Computed values

Q: What does DFT-PBEsol give for a neutral silicon monovacancy (site 6 of 7) in monoclinic SnSi7 (P2_1/m) (32-site supercell, μ_Si at the Si-rich limit)?
A: The ΔEf is 2.31 eV.